Computed values

Q: What does mBEEF give for Fe2Au6Li in C2/m (on the lattice of Fe2Au6Cu)?
A: The magnetic moment per atom is 0.75 μB/atom.

Q: What does vdW-DF3-opt2 give for SrN6 in P21/m (on the lattice of BaN6)?
A: The computed lowest direct bandgap is 3.881 eV.